DFT results

At the HSE06 level, Si_i near the SiO2/Si3N4 interface (interface 2, 6.6 Å deep in a-Si3N4, charge +4 bonded to 4 N, charge -2 bonded to 1 H + 2 N + 1 Si) (remark: one site in one model; a metastable level; its rebonding leaves an atom further out short of a bond; the defect moves or rebonds away from this site; not converged with the cell's size; this method missed its lab check; includes rebonding) shows a vertical defect level above the valence band edge of amorphous Si3N4, charge state 0 to +1 of 0.35 eV, an energy gained by relaxing the defect in charge state +1 from the geometry of charge state 0 of 1.36 eV and a mass-weighted atomic displacement on charge capture or emission, ΔQ (+1/0) of 10.8 amu^½ Å.